DFT results

H4 Mg1 W1 (I41/amd, no. 141), element: H by PET-MAD, harmonic, on a structure that the potential relaxed and DFT didn't → √⟨u²⟩ per Cartesian direction for H at T = 298 K (machine-learned force field) 0.130 Å
tetragonal TiTaH$_3$ (P4/nmm, tetragonal), element: H by PET-OMat, harmonic, on a structure that the potential relaxed and DFT didn't → √⟨u²⟩ per Cartesian direction for H at T = 298 K (machine-learned force field) 0.138 Å